First-principles data

PtCuAgAu (P4mm) / r²SCAN / density of states at the Fermi energy 0.32 per eV per atom
Ca2Ni2Ge2N (C2/m, no. 12) / r²SCAN / bare intraband plasma frequency ħω_p 3.85 eV / minimum unscreened ħω_p over polarizations 2.28 eV / lowest plasmon energy 14.47 eV / opaque-surface solar absorptance α_sol 46 % / luminous transmittance of a 10 nm thick film 41 % / hyperbolic bandwidth 0.00 eV
CdH2SCl2 (Cmc2_1, no. 36) / r²SCAN+rVV10 / average volume per atom 18.9 Å3/atom
YAgZn (C2/m, no. 12) / r²SCAN (remark: metallic, and in good metals electrons carry most of the heat) / bulk-to-shear modulus ratio 3.52 / longitudinal sound velocity 3.89 km s⁻¹ / speed of sound (transverse waves) 1.77 km s⁻¹ / average sound velocity 1.99 km s⁻¹ / Debye temperature θD 216 K / minimum lattice contribution to the thermal conductivity 0.55 W m⁻¹ K⁻¹
C8H12FeKN8 (C2/c, no. 15) / r²SCAN+rVV10 / effective density of states at the valence band edge at 300 K 5.4e+20 per cm³ / ΔE to next VB (same spin) 0.00 eV / E_VBM − E_VBM(opposite spin) 0.59 eV
Y4PtSn8 (Pmm2, no. 25) / r²SCAN / Im ε_inter at ħω = 0.5 eV 78 / Im ε_inter at ħω = 0.75 eV 46 / Im ε_inter at ħω = 1 eV 31 / Im ε_inter at ħω = 1.25 eV 27 / Im ε_inter at ħω = 1.5 eV 23 / Im ε_inter at ħω = 2 eV 21
AgCuVO4 (I-4, no. 82) / r²SCAN / magnetic moment per atom 0.00 Bohr magnetons per atom
Y2MnCo3Ge4 (P-4m2, no. 115) / r²SCAN / average Bader volume per Y atom 15.0 Å3 / average Bader volume per Mn atom 13.9 Å3 / average Bader volume per Co atom 14.8 Å3 / average Bader volume per Ge atom 18.8 Å3
VInSn4 (P4/mcc, no. 124) / r²SCAN / log-log slope of magnetic moment versus volume 2.33 / incompressibility K 50.7 GPa
La3RuAu (Pnma) / r²SCAN / average volume per atom 29.0 Å3/atom
Co2Ni5Cu2 (C2/m, no. 12) / r²SCAN / saturation magnetic polarisation Js 0.84 T / electron spin polarisation at εF -61 %
Sr3CrN3 (Cmcm, no. 63) / r²SCAN shifted to the HSE06 gap / refractive index along the a axis at 589 nm 2.09 / refractive index nb at 589 nm 3.22 / refractive index for 589 nm light polarised parallel to the c-axis 3.08
CoPd2 (Immm, no. 71) / r²SCAN (remark: metallic, and in good metals electrons carry most of the heat) / bulk-to-shear modulus ratio 2.92 / longitudinal sound velocity 4.83 km s⁻¹ / speed of sound (transverse waves) 2.34 km s⁻¹ / average sound velocity 2.63 km s⁻¹ / Debye temperature θD 326 K / minimum lattice contribution to the thermal conductivity 0.92 W m⁻¹ K⁻¹
Zr6CuZn5 (Immm) / r²SCAN / Bader partial charge averaged over Zr sites 1.12 e / Bader partial charge averaged over Cu sites -1.18 e / Bader partial charge averaged over Zn sites -1.11 e
Na2YPaS4 (P2/m, no. 10) / r²SCAN / nearest-neighbour Y–S distance 2.76 Å / nearest-neighbour Pa–S distance 2.79 Å / nearest-neighbour Na–S distance 2.88 Å
C18H22NiO14 (P-1, no. 2) / r²SCAN+rVV10 / average volume per atom 8.7 Å3/atom